With GLLB-SC, we obtain for triclinic SiO2 (silicon(IV) oxide) (space group #1) (-1% uniaxial strain parallel to [100]) (remark: doubtful) a direction-averaged hole mass m_h (harmonic mean) of 5.648 m0.
With r²SCAN, we obtain for orthorhombic TiSSe (space group #24) a direction-averaged hole mass m_h (harmonic mean) of 1.004 m0.
With LDA, we obtain for C6H8B2Te4 (space group P-1) (at 2 GPa) a direction-averaged hole mass m_h (harmonic mean) of 1.052 m0.
With rVV10, we obtain for monoclinic C14H8Se2 (space group #14) (+1% (100) biaxial strain) (remark: doubtful) a direction-averaged hole mass m_h (harmonic mean) of 2.146 m0.
Calculations on triclinic AuGaBrI3 (space group #1) with rVV10 yield a direction-averaged hole mass m_h (harmonic mean) of 0.616 m0.
With r²SCAN, we obtain for orthorhombic MgTiN2 (space group #62) a direction-averaged hole mass m_h (harmonic mean) of 0.389 m0.
Calculations on cubic KNbO3 (potassium metaniobate) (space group #221) (16 GPa) with LAK (remark: doubtful) yield a direction-averaged hole mass m_h (harmonic mean) of 1.493 m0.
Calculations on rhombohedral Lu8O8H7F (space group #160) with r²SCAN yield a direction-averaged hole mass m_h (harmonic mean) of 1.186 m0.
Calculations on γ-tungstia (+1.5% biaxial strain parallel to (010), zero out-of-plane strain) with HSE06 (remark: doubtful) yield a direction-averaged hole mass m_h (harmonic mean) of 1.543 m0.
Calculations on MgBeZn3Se5 (space group Imm2) with PBEsol yield a direction-averaged hole mass m_h (harmonic mean) of 0.321 m0.
Calculations on Mg2TiSiN4 (space group Pmc21) with PBEsol (remark: doubtful) yield a direction-averaged hole mass m_h (harmonic mean) of 1.180 m0.
With r²SCAN, we obtain for monoclinic Cd2ZnWO6 (space group #14) (+3% shear deformation between [001] and [010]) (remark: doubtful) a direction-averaged hole mass m_h (harmonic mean) of 0.739 m0.
Calculations on tetragonal Hf2ZrTiO8 (space group #111) with PBEsol (remark: doubtful) yield a direction-averaged hole mass m_h (harmonic mean) of 2.269 m0.
Calculations on monoclinic WMoSSe3 (space group #6) with GFN1-xTB (tight binding) (remark: doubtful: it relaxed to a cell whose proportions differ from the given one's by over 8%) yield a direction-averaged hole mass m_h (harmonic mean) of 1.078 m0.
With mBJ, we obtain for monoclinic PbRuO3 (space group #11) (2 GPa) a direction-averaged hole mass m_h (harmonic mean) of 0.706 m0.
Calculations on Pb2ZnGe2O7 (space group P-421m) (on the lattice of Ca2ZnGe2O7) with PBEsol yield a direction-averaged hole mass m_h (harmonic mean) of 2.749 m0.
Calculations on Sb4S2TeSeCl4 (space group Cm) with r2SCAN+D3(BJ) (remark: doubtful) yield a direction-averaged hole mass m_h (harmonic mean) of 1.657 m0.
With rSCAN, we obtain for Ba4CuAuSb2 (space group P4/mmm) a direction-averaged hole mass m_h (harmonic mean) of 0.167 m0.
With PBEsol, we obtain for GaAlP2 (space group Cm) a direction-averaged hole mass m_h (harmonic mean) of 0.343 m0.
Calculations on monoclinic Au2Al2GeO6 (space group #12) with PBEsol yield a direction-averaged hole mass m_h (harmonic mean) of 1.823 m0.
With vdW-DF-C09, we obtain for tetragonal CaPbMo2O8 (space group #82) a direction-averaged hole mass m_h (harmonic mean) of 2.031 m0.
With MS-PBEl, we obtain for triclinic C24H16F4I2N2 (space group #2) ([010] axis strained by +2.4%, remaining dimensions unchanged) (remark: doubtful) a direction-averaged hole mass m_h (harmonic mean) of 3.515 m0.
Calculations on rhombohedral Cd2HgZn2Te5 (space group #160) with PBEsol (remark: doubtful: the gap is so narrow that the bands may be inverted) yield a direction-averaged hole mass m_h (harmonic mean) of 0.081 m0.
With LDA, we obtain for In3Al2P5 (space group R3m) (-2% biaxial strain in the (11-20) plane) a direction-averaged hole mass m_h (harmonic mean) of 0.239 m0.
With r2SCAN+rVV10, we obtain for monoclinic Mo3Se2S2Te2 (space group #8) (1.5 GPa) a direction-averaged hole mass m_h (harmonic mean) of 0.912 m0.
Calculations on monoclinic CsK2Ag3C6 (space group #12) with r²SCAN yield a direction-averaged hole mass m_h (harmonic mean) of 0.988 m0.
Calculations on Mg2SbPO6 (space group Cmcm) with r²SCAN yield a direction-averaged hole mass m_h (harmonic mean) of 2.440 m0.
Calculations on orthorhombic ZnSnO2 (space group #59) with revTPSS (remark: doubtful) yield a direction-averaged hole mass m_h (harmonic mean) of 0.698 m0.
With rVV10, we obtain for C5H5NO3S (space group P21/c) (at 6 GPa) (remark: doubtful) a direction-averaged hole mass m_h (harmonic mean) of 4.837 m0.
Calculations on CoZrO3 (space group R-3) with rMS-RPBEl (remark: doubtful) yield a direction-averaged hole mass m_h (harmonic mean) of 5.225 m0.
Calculations on tetragonal Y2SeO6 (space group #121) (-3% (110) biaxial strain) with GLLB-SC (remark: doubtful) yield a direction-averaged hole mass m_h (harmonic mean) of 2.011 m0.
With PBEsol, we obtain for trigonal KCdInCl6 (space group #149) (lattice parameters set to RbCdInCl6 values) (remark: doubtful) a direction-averaged hole mass m_h (harmonic mean) of 4.509 m0.